Computed values

crystal  symmetry  case  theory  remark  result
amorphous SiO2 with 4.1 OH per nm²  -  C atom (in C2H5; bonded to 3 H and C) of reacted AlEt3 (split into C4H10Al (on O) and C2H5 (on Si)), coverage 0.69 per nm²  r2SCAN ΔSCF on r2SCAN+rVV10 geometries  its lab check passed, but had no case like this; one small patch, and a learned potential made the glass; the surface is metastable, as it has a lower form; other products may be lower  C 1s BE (vs. E_vac of the adsorbate-free surface, one-point calibration to experiment) 289.78 eV
amorphous 1:3:6 indium-gallium-zinc oxide  -  O atom (bonded to 1 In, 2 Ga and 1 Zn at 1.86 to 2.46 Å), defect-free, quenched sample 4  r²SCAN  such values missed their lab check; a learned potential made the glass  ¹⁷O quadrupole coupling C_Q (eQV_zz/h) 2.61 MHz; EFG asymmetry parameter η 0.28
the aqueous cleavage of the Si-H bond of Si(GeH3)2F-H (a cluster model of SiGe) by HF  -  3 further explicit waters, etchant at 1 mol/L, associative path  LC-ωPBE-D3(BJ)/SMD//B3LYP-D4  this method missed its lab check  ΔG‡ at 25 °C (maximum rise in G from the reactants or any prior minimum) 67.2 kJ/mol; log10 k (Eyring, per bond, k in s⁻¹, 25 °C, 1 M etchant) 1.0
O at an interstitial site in a-InGaZnO4  -  at a site where it rests at charge 0 as a peroxide ion, with O bonded to Ga at 1.95 Å, Ga at 2.16 Å, and O bonded to Zn at 1.99 Å, Ga at 2.03 Å, Fermi level at the conduction band minimum, against ½O2  r²SCAN  a learned potential made the glass; not checked against measurements, and a related check on crystals missed; one site in one model  charged-state formation energy (q = 0) 0.28 eV
gaseous SeMeBr  -  name: bromo(methyl)selenium  ωB97X-D3(BJ)  -  Hirshfeld partial charge on selenium 0.06 e; Hirshfeld charge on the CH₃ ligand 0.03 e; Hirshfeld partial charge on bromine -0.09 e
ordered In0.125Al0.875N  Cm  point defect Co_In, an ordered alloy  r²SCAN  this charge state isn't settled  r_min(Co–N), charge state q = +1 1.90 Å; displacement of Co from the lattice site in charge state +1 0.02 Å
amorphous Si3N4 with 4.3 NH2 and 4.3 NH per nm²  -  reaction [C5HF6O2]* + RuO4 → [C5HF6O2]O2RuO2* at a full inhibitor layer of hexafluoroacetylacetone (enol) (bound by Hhfac + NH2* → C5HO2F6* + NH3; 1.7 per nm²), 1.16 nm² cell  r2SCAN+rVV10  not checked against measurements; its edge-sharing tetrahedra may be unusually reactive; its electronic state is in doubt; one patch of a glass that a learned potential made; the slab has a lower form  reaction energy from the separated reactants to the adsorbed products -1.17 eV
the reaction HCO* → CH* + O* on Al-terminated Al3Ti(110)  -  -  RPBE//rev-vdW-DF2  -  energy barrier for the surface reaction from the adsorbed initial state 0.15 eV
Mo  Im-3m  point defect O_i  LAK + defect scattering theory  -  residual resistivity per atomic percent in the dilute limit 8.41 μΩ cm per at.%
Al  Fm-3m  pair of substitutional manganese (replacing aluminum) and interstitial nitrogen atoms, 108-site supercell, 1.93 Å apart, sharing no host neighbours, N beside 3 Al  r²SCAN  not checked against measurements  binding energy (positive for attraction) -0.398 eV
(2×1) Si(100) with one chlorine atom chemisorbed on each atom of the surface dimers  -  etch step (*Si)2(*SiCl)Si• + CH2F2(g) → (*Si)2(*SiCl)SiF + CH2F(g) (the dangling bond taking F from CH2F2), 1.18 nm² cell  rev-vdW-DF2//r2SCAN+rVV10  r2SCAN+rVV10 missed its lab check on barriers; semilocal DFT tends to lower or remove radicals' barriers  ΔE‡ relative to the adsorbed reactants 0.57 eV; transition-state energy relative to the separated reactants 0.38 eV; reverse barrier from the adsorbed products 0.94 eV; ΔE_overall (maximum of later-state minus earlier-state energy, incl. desorption) 0.57 eV
monoclinic HfO2  P2_1/c  point defect S_O, charge +2, on the O site with 3 Hf at 2.04 to 2.14 Å, atom: S with 1 O at 1.72 Å and 5 Hf at 2.49 to 3.33 Å, part of the defect  PBEsol ΔSCF on r2SCAN geometries  such values missed their lab check, which had only other elements  S 2p XPS chemical shift vs. S on the O site (q = 0) 2.95 eV
H replacing O in the Mo(110)/m-HfO2(010)/Mo(110) MIM stack  -  1.8 Å from the electrode's outer plane at interface 1, at a site bonded to 2 Hf + 2 Mo, 9.4×10¹³ per cm²  r²SCAN  one site in one model; the defect moves or rebonds away from this site; only its sign was checked against measurements  Δφ_bn (positive if EWF rises) 0.01 eV
PbO + O⁻ channel of DEA to gaseous PbO2  -  -  r2SCAN-D4//ωB97X-D3(BJ)  not checked against measurements  thermochemical threshold at 0 K 0.40 eV
single Ga adatom on freestanding graphene with a trivacancy (V3)  -  -  r2SCAN+rVV10  not checked against measurements; the path didn't fully converge; leaving the opening costs more  permeation barrier across the sheet, referenced to the lowest-energy site 2.03 eV
Al3Pt2  P-3m1  point defect Vac_Al, the 1a Al site  r2SCAN + defect scattering theory  not checked against measurements; spin-orbit coupling would change it  average residual resistivity per at.% over crystal directions, dilute limit 16.5 μΩ cm per at.%; dilute-limit defect resistivity per at.% for current along a 12.5 μΩ cm per at.%; Δρ_0,c per at.% in the dilute limit 24.3 μΩ cm per at.%
gaseous SiMe3(tBu)  -  name: (tert-butyl)trimethylsilane  ωB97X-D3(BJ)  -  zero-point energy E_ZP 6.364 eV
gas-phase reaction ZnMe(vinyl) → ZnHMe + C2H2  -  -  CCSD(T)//PBE0-D3(BJ)  not checked against measurements  enthalpy of activation at 298 K (one step) 237.7 kJ/mol
H loss from cyclo[C(CHCH)CHCHCHCHCH]* to the surface, giving cyclo[C(CHC)CHCHCHCHCH]* + H*, on Ru(0001)  -  -  RPBE//rev-vdW-DF2  -  energy barrier for the surface reaction from the adsorbed initial state 0.37 eV
clean W(100)  -  one impact of a neutral 15 eV He atom, incident along the normal, on a line that passes 0.70 Å from W at the top and 1.57 Å from W 1.5 Å below the top, slab at 0 K, depths below the host's highest atom, negative above it  r2SCAN molecular dynamics  one trajectory, not a mean  projectile KE after 0.5 fs 14.98 eV; projectile KE after 2.9 fs 14.91 eV; projectile KE after 5.3 fs 14.75 eV; projectile KE after 7.8 fs 13.70 eV; projectile KE after 11.1 fs 4.86 eV; projectile KE after 14 fs 12.18 eV
the reaction Al(CH3)2BrCl* → Al(CH3)2Br* + Cl* on Al-terminated Al3Ta(110)  -  -  rev-vdW-DF2  this method missed its lab check; an earlier saddle may be higher  energy barrier for the surface reaction from the adsorbed initial state 0.56 eV
the reaction PF2* → PF* + F* on Al/Ni-terminated NiAl(110)  -  -  optB88-vdW//rev-vdW-DF2  not checked against measurements  reaction energy with each species adsorbed separately -0.88 eV
aqueous cleavage of the Si-C bond of Si(OH)3-C≡CH (a cluster model of a low-k film, as made or after a plasma) by F⁻  -  3 further explicit waters, etchant at 1 mol/L, associative path  r2SCAN-D4/SMD//B3LYP-D4  this method missed its lab check  free energy of the pre-reaction complex with respect to the isolated reactants at 25 °C -0.1 kJ/mol; ΔG_TS1 relative to the sum of the isolated reactants (Si–F bond making, T = 25 °C) 27.1 kJ/mol; relative Gibbs energy of intermediate 1 (adduct, 25 °C, separated reactants = 0) 14.2 kJ/mol; Gibbs energy of the second transition state relative to the separated reactants (Si-C breaks, 25 °C) 47.1 kJ/mol; free energy of intermediate 2, with the bond cleaved and a new group on the centre, relative to the isolated reactants at 25 °C 14.3 kJ/mol; free energy of the third transition state (2 hydrogen transfers) relative to the isolated reactants at 25 °C 20.0 kJ/mol
interstitial titanium within the layer of free-standing single-layer 2H-MoTe2  -  -  HSE06  may be a broken-symmetry spin state; such sites, shapes and spins missed their lab check  net magnetic moment from spin at q = -1 1 μ_B; net magnetic moment from spin at q = -2 0.0 μ_B